Simulation summary

Crystal  Case  Theory  Remark  Result
amorphous mixed oxide of indium, gallium and zinc in the atomic proportions 3:1:1  O atom (neighbours Zn at 1.89 Å (which has 3 O), In at 2.20 Å (6 O), In at 2.23 Å (6 O), In at 2.25 Å (6 O)), non-defective cell, melt-quench realization 5, spectrum broadened by 1 eV, photon energies calibrated using the experimental ZnO peak  LAK with a full core hole on r2SCAN geometries  such values missed their lab check; a learned potential made the glass  onset of the O K-edge absorption (where the cross-section reaches 0.25 Mb) 532.20 eV; centroid of the O K-edge absorption (over 528 to 548 eV) 537.79 eV; peak energy of the O K-edge absorption (1st of 2 peaks) 534.3 eV; peak energy of the O K-edge absorption (2nd of 2 peaks) 538.5 eV
non-crystalline In-Zn oxide of metal composition In:Zn = 5:1  O atom (neighbours Zn at 1.88 Å (which has 4 O), In at 2.02 Å (5 O), In at 2.08 Å (6 O); 3.49 Å from the defect) at an O vacancy (charge +2; the missing O was bonded to 4 In; nearest metals In at 2.3 Å, In at 2.7 Å, In at 2.7 Å, In at 2.9 Å and In at 3.5 Å), 1 eV broadening, energies calibrated against the measured ZnO peak  LAK with a full core hole on r2SCAN geometries  such values missed their lab check; a learned potential made the glass; includes a lasting rearrangement of the glass  onset of the O K-edge absorption (where the cross-section reaches 0.25 Mb) 531.25 eV; centroid of the O K-edge absorption (over 528 to 548 eV) 538.64 eV; peak energy of the O K-edge absorption (1st of 5 peaks) 533.4 eV; peak energy of the O K-edge absorption (2nd of 5 peaks) 536.2 eV; peak energy of the O K-edge absorption (3rd of 5 peaks) 537.8 eV; peak energy of the O K-edge absorption (4th of 5 peaks) 542.6 eV
amorphous mixed oxide of indium, gallium and zinc in the atomic proportions 10:1:1  O atom (neighbours In at 2.06 Å (which has 5 O), In at 2.10 Å (5 O), In at 2.17 Å (5 O); 2.54 Å from the defect) at an O vacancy (charge 0; the missing O was bonded to 3 In and 1 Ga; nearest metals Ga at 1.5 Å, In at 2.2 Å, In at 2.2 Å, In at 2.8 Å and In at 3.6 Å), 1 eV broadening, energies calibrated against the measured ZnO peak  LAK with a full core hole on r2SCAN geometries  such values missed their lab check; a learned potential made the glass; the structure isn't a minimum in HSE06; includes a lasting rearrangement of the glass  onset of the O K-edge absorption (where the cross-section reaches 0.25 Mb) 530.57 eV; centroid of the O K-edge absorption (over 528 to 548 eV) 537.96 eV; peak energy of the O K-edge absorption (1st of 4 peaks) 532.2 eV; peak energy of the O K-edge absorption (2nd of 4 peaks) 535.8 eV; peak energy of the O K-edge absorption (3rd of 4 peaks) 539.9 eV; peak energy of the O K-edge absorption (4th of 4 peaks) 543.7 eV
non-crystalline Ga-Zn oxide of metal composition Ga:Zn = 2:1  O atom (of a hydroxyl; neighbours Ga at 1.93 Å (which has 5 O), Zn at 2.08 Å (5 O), Zn at 2.16 Å (5 O); H at 0.973 Å; 0.97 Å from the defect) at interstitial H (charge +1; as a hydroxyl; nearest metals Zn at 2.4 Å, Ga at 2.4 Å, Ga at 2.5 Å, Zn at 2.6 Å and Ga at 2.7 Å), 1 eV broadening, energies calibrated against the measured ZnO peak  LAK with a full core hole on r2SCAN geometries  such values missed their lab check; a learned potential made the glass  onset of the O K-edge absorption (where the cross-section reaches 0.25 Mb) 534.43 eV; centroid of the O K-edge absorption (over 528 to 548 eV) 539.30 eV; peak energy of the O K-edge absorption (1st of 2 peaks) 536.4 eV; peak energy of the O K-edge absorption (2nd of 2 peaks) 540.3 eV
amorphous mixed oxide of indium, gallium and zinc in the atomic proportions 5:1:3  O atom (neighbours Zn at 2.02 Å (which has 4 O), In at 2.04 Å (4 O), Zn at 2.13 Å (4 O), In at 2.23 Å (6 O); 2.51 Å from the defect) at an O vacancy (charge +2; the missing O was bonded to 2 In and 2 Zn; nearest metals In at 2.1 Å, Zn at 2.2 Å, In at 2.6 Å, Zn at 2.8 Å and In at 3.4 Å), 1 eV broadening, energies calibrated against the measured ZnO peak  r2SCAN with half a core hole  such values missed their lab check; a learned potential made the glass  onset of the O K-edge absorption (where the cross-section reaches 0.25 Mb) 531.12 eV; centroid of the O K-edge absorption (over 528 to 548 eV) 538.18 eV; peak energy of the O K-edge absorption (1st of 3 peaks) 535.6 eV; peak energy of the O K-edge absorption (2nd of 3 peaks) 538.4 eV; peak energy of the O K-edge absorption (3rd of 3 peaks) 540.2 eV
a-In₂O₃  O atom (neighbours In at 2.05 Å (which has 6 O), In at 2.05 Å (5 O), In at 2.15 Å (6 O)), non-defective cell, melt-quench realization 6, spectrum broadened by 1 eV, photon energies calibrated using the experimental ZnO peak  r2SCAN with a full core hole  such values missed their lab check; a learned potential made the glass  onset of the O K-edge absorption (where the cross-section reaches 0.25 Mb) 531.13 eV; centroid of the O K-edge absorption (over 528 to 548 eV) 538.30 eV; peak energy of the O K-edge absorption (1st of 3 peaks) 533.3 eV; peak energy of the O K-edge absorption (2nd of 3 peaks) 537.6 eV; peak energy of the O K-edge absorption (3rd of 3 peaks) 542.6 eV
melt-quenched amorphous InGaZnO₄ (quench rate 270 K/ps)  O atom (neighbours Zn at 1.93 Å (which has 4 O), Zn at 2.09 Å (4 O), In at 2.18 Å (4 O), In at 2.23 Å (6 O); 3.15 Å from the defect) at an O vacancy (charge 0; the missing O was bonded to 2 In and 1 Ga; nearest metals In at 1.7 Å, In at 1.8 Å, Ga at 2.4 Å, Ga at 3.5 Å and In at 3.7 Å), 1 eV broadening, energies calibrated against the measured ZnO peak  r2SCAN with a full core hole  such values missed their lab check; a learned potential made the glass; includes a lasting rearrangement of the glass  onset of the O K-edge absorption (where the cross-section reaches 0.25 Mb) 531.38 eV; centroid of the O K-edge absorption (over 528 to 548 eV) 538.33 eV; peak energy of the O K-edge absorption (1st of 4 peaks) 533.8 eV; peak energy of the O K-edge absorption (2nd of 4 peaks) 538.0 eV; peak energy of the O K-edge absorption (3rd of 4 peaks) 541.5 eV; peak energy of the O K-edge absorption (4th of 4 peaks) 545.4 eV
amorphous mixed oxide of indium, gallium and zinc in the atomic proportions 1:3:6  O atom (neighbours Ga at 1.86 Å (which has 5 O), Zn at 1.87 Å (4 O), Zn at 1.91 Å (4 O); 2.98 Å from the defect) at an O vacancy (charge +2; the missing O was bonded to 1 Ga and 3 Zn; nearest metals Zn at 1.7 Å, Ga at 2.3 Å, Ga at 2.6 Å, Zn at 2.8 Å and Zn at 2.8 Å), 1 eV broadening, energies calibrated against the measured ZnO peak  r2SCAN with half a core hole  such values missed their lab check; a learned potential made the glass; includes a lasting rearrangement of the glass  onset of the O K-edge absorption (where the cross-section reaches 0.25 Mb) 531.69 eV; centroid of the O K-edge absorption (over 528 to 548 eV) 539.32 eV; peak energy of the O K-edge absorption (1st of 3 peaks) 535.2 eV; peak energy of the O K-edge absorption (2nd of 3 peaks) 541.0 eV; peak energy of the O K-edge absorption (3rd of 3 peaks) 542.7 eV